| Formula | Space group | System | Functional | Remark | Electron work function [eV] |
|---|---|---|---|---|---|
| Al5As2Sb3 | Cm, No. 8 | (010) slab, 6.3-Å-thick slab | PBEsol | - | 5.08 |
| Ta2W3Mo2 | - | (10-11) film, about 11 Å thick (on the ordered crystal's own axes), with Nb for the outermost Ta | vdW-DF3-opt1 | - | 4.00 |
| Ge11C | C2, No. 5 | (100) slab, 8.1-Å-thick slab | r2SCAN | - | 4.59 |
| Zr2SSe3 | - | P substituting for Se (site 3 of 3) in a sheet, 1 in 18 | PBEsol | doubtful | 5.95 |
| NbMoRuC | P-6m2, No. 187 | (11-20) slab, 4.5-Å-thick slab | HSE06 | - | 3.84 |
| LaPdGa2Si | Imm2, No. 44 | (100) slab, 6.3-Å-thick slab | r2SCAN | - | 3.94 |
| Ti2Ta2Zn | Fmmm, No. 69 | (100) slab, 3.5-Å-thick slab | HSE06 | - | 4.15 |
| Hf3MnIr2 | P4/mmm, No. 123 | (110) slab, 9.2-Å-thick slab | PBEsol | - | 4.19 |
| YZrP2 | R-3m, No. 166 | (10-10) slab, 8.8-Å-thick slab | HSE06 | - | 3.86 |
| Sc4FeAl3 | P4/mmm, No. 123 | (110) slab, 4.5-Å-thick slab | PBEsol | - | 3.17 |
| In2Sb4Se4Te5 | - | Ti dopant on a Sb site (Ti_Sb) (site 2 of 4) in a sheet, 1/8 substitution | PBEsol | doubtful | 4.52 |
| ZrVSe4 | P2/m, No. 10 | 2D slab, number of layers: 1 | rVV10 | - | 5.58 |